First-principles data

Q: What does rev-vdW-DF2 give for AlH(Me-amd) adsorbed on Al-terminated NiAl(100) (Me-amd: N,N'-dimethylacetamidinate)?
A: The C–C bond length in the adsorbate is 1.52 Å and the intramolecular Al–H bond length of the adsorbed species is 1.60 Å.